Simulation summary

compound & system & theory & remark & core-level C 1s binding energy (from the vacuum level of the adsorbate-free surface, calibrated to one measured line) [eV] \\
\hline
hydroxylated monoclinic ZrO2(-111), with 4.5 bridging OH per nm² & C atom (in C12H10Co2O6; bonded to O and Co; one of 5 alike) of reacted dicobalt hexacarbonyl tert-butylacetylene (rearranged), coverage 0.75 per nm² & HSE06 ΔSCF on r²SCAN+rVV10 geometries & its lab check passed, but had no case like this; other products may be lower; less sure, as electrons probably drifted into a level that the hole pulls down & 292.66 \\